formula; symmetry; system; method; remark; result
Ca2Ir5B4; Fmmm, #69; -; r²SCAN; -; density of states within about 0.4 eV of the Fermi level 0.309 states/eV per atom
NbPt3; I4/mmm, #139; neutral boron at an interstitial site, 36-atom cell; HSE06; -; density of states within about 0.4 eV of the Fermi level 0.395 states/eV per atom
CaY2Te3; P-3m1, #164; -; PBEsol+SOC; -; density of states within about 0.4 eV of the Fermi level 0.409 states/eV per atom
Pd9Au2Zn; P4/mmm, #123; -; OFR2; -; density of states within about 0.4 eV of the Fermi level 1.053 states/eV per atom
Y5Pd2Ag; Fmmm, #69; neutral vacant silver site, 32-atom cell; r²SCAN; -; density of states within about 0.4 eV of the Fermi level 1.010 states/eV per atom
TiNi2Cu; Pmmn, #59; substitutional niobium on the titanium site, 1 in 8; GGA-PBEsol; -; density of states within about 0.4 eV of the Fermi level 0.554 states/eV per atom
Sr2Au6Ge3; P31m; In substituting for Au (3-fold site), 1 in 18; r²SCAN; -; density of states within about 0.4 eV of the Fermi level 0.355 states/eV per atom
HfTaSnS6; P3m1, #156; substitutional iodine on the sulfur site (site 3 of 6), 1 in 24; rMS-RPBEl; -; density of states within about 0.4 eV of the Fermi level 0.323 states/eV per atom
Pd5Ni; R32, #155; -; r²SCAN+rVV10; -; "density of states within about 0.4 eV of the Fermi level 1.249 states/eV per atom; spin polarisation near the Fermi level -47.05 %; largest spin moment on one atom 1.196 μB"
TaPtSe2Te2; P-3m1, #164; -; LDA; -; density of states within about 0.4 eV of the Fermi level 0.400 states/eV per atom
Pd7Ge; Fm-3m; neutral Pd vacancy (next to 12 Pd), 32-atom cell; r²SCAN; -; density of states within about 0.4 eV of the Fermi level 1.052 states/eV per atom
Sc2TiRh5B2; P4/mbm, #127; -; HSE06; -; density of states within about 0.4 eV of the Fermi level 0.183 states/eV per atom
CaCuBN; P4/nmm, #129; -; r²SCAN+SOC; -; density of states within about 0.4 eV of the Fermi level 0.250 states/eV per atom
UAu2Al; Pnma; -; HSE06; not the ground state; "density of states within about 0.4 eV of the Fermi level 0.506 states/eV per atom; spin polarisation near the Fermi level 15.75 %; largest spin moment on one atom 2.534 μB"
Rh4Cu5; I4/mmm, #139; neutral nitrogen at an interstitial site, 27-atom cell; MS1; -; density of states within about 0.4 eV of the Fermi level 0.930 states/eV per atom
La2Ni4AgP3; P-4m2, #115; neutral interstitial nickel, 30-atom cell; BLYP; -; density of states within about 0.4 eV of the Fermi level 0.534 states/eV per atom
Ta5Sb4; I4/m, #87; neutral antisite tantalum on the antimony sublattice, 27-atom cell; HSE06; -; density of states within about 0.4 eV of the Fermi level 0.396 states/eV per atom
Sr2RhCoSi2; P-4m2, #115; neutral vacant strontium site, 24-atom cell; r²SCAN; -; density of states within about 0.4 eV of the Fermi level 0.530 states/eV per atom
purple plague (AuAl2); -; substitutional rhodium on the aluminum site, 1 in 32; LDA; doubtful; density of states within about 0.4 eV of the Fermi level 0.352 states/eV per atom
Mg3Sc2Au2Zn; P-4m2; Hg substituting for Zn, 1 in 4; r²SCAN; -; density of states within about 0.4 eV of the Fermi level 0.460 states/eV per atom
ordered Sn0.4Ge0.2Si0.4; Imm2, #44; substitutional indium on the silicon site (site 4 of 4), 12.5% In; LDA; -; density of states within about 0.4 eV of the Fermi level 0.149 states/eV per atom
Y2Pt4InGa; P-3m1, #164; substitutional zinc on the platinum site (next to 3 Ga, 4 Pt and 4 Y), 25% Zn; MS0; -; density of states within about 0.4 eV of the Fermi level 0.398 states/eV per atom
In3Ag5; Amm2, #38; -; vdW-DF-cx; -; density of states within about 0.4 eV of the Fermi level 0.267 states/eV per atom
Nb5Te4; I4/m; Ga substituting for Nb (12-fold site), 1 in 25; HSE06; -; density of states within about 0.4 eV of the Fermi level 0.255 states/eV per atom
CaRhAl5; P4/mmm, #123; -; r²SCAN; -; density of states within about 0.4 eV of the Fermi level 0.331 states/eV per atom
ScZr9In2; P4/mmm; neutral Sc-on-In antisite, 24-atom cell; LDA; -; density of states within about 0.4 eV of the Fermi level 1.241 states/eV per atom
AgCu3Al12; Fmmm; Fe substituting for Cu (next to 4 Ag and 8 Al), 1 in 6; HSE06; -; density of states within about 0.4 eV of the Fermi level 0.267 states/eV per atom
Ta4CrMo5C4N6; P3m1; far pair; optB88-vdW; -; density of states within about 0.4 eV of the Fermi level 0.276 states/eV per atom
Sc5Co2; C2/c; -; HSE06; -; density of states within about 0.4 eV of the Fermi level 0.793 states/eV per atom
TaSi2 (tantalum disilicide); P3_112, #151; substitutional beryllium on the silicon site, 1 in 18; GGA-PBEsol; -; density of states within about 0.4 eV of the Fermi level 0.280 states/eV per atom
CoPt9Ni2; P4/mmm, #123; substitutional palladium on the nickel site, 1 in 8; r²SCAN; -; "density of states within about 0.4 eV of the Fermi level 1.056 states/eV per atom; spin polarisation near the Fermi level -31.24 %; net spin moment of the cell 23.56 μB; largest spin moment on one atom 2.304 μB"
ordered Hf0.875Ti0.125C; C2/m, #12; neutral vacant carbon site (site 3 of 3), 32-atom cell; GGA-PBEsol; -; density of states within about 0.4 eV of the Fermi level 0.175 states/eV per atom